1. hydroxyl-covered monoclinic HfO$_2$(-111) with OH densities of 2.3 nm⁻² (terminal) and 2.3 nm⁻² (bridging), C atom (in C10H14IrO4; bonded to 3 H and C; one of 4 alike) of the adsorbed product of the step O-H* + Ir(acac)3 → O-Ir(acac)2* + Hacac, at a coverage of 0.76/nm²: PBEsol ΔSCF on r2SCAN+rVV10 geometries (remark: its lab check passed, but had no case like this; the product may have lower forms) BE(C 1s) relative to E$_{vac}$ of the surface prior to adsorption (single-line experimental calibration) 290.07 eV
2. hydroxylated β-Ga$_2$O$_3$(010) surface with 5.8 terminal and 5.8 bridging OH groups per nm², C atom (bonded to H and 2 O) of intact adsorbed HCOOH, at a coverage of 0.73/nm²: HSE06 ΔSCF on r2SCAN+rVV10 geometries (remark: its lab check passed, but had no case like this; partly dissociated, with a bond stretched by over 18%; at best metastable, as a reacted form is lower; less sure, as electrons probably drifted into a level that the hole pulls down) BE(C 1s) relative to E$_{vac}$ of the surface prior to adsorption (single-line experimental calibration) 294.68 eV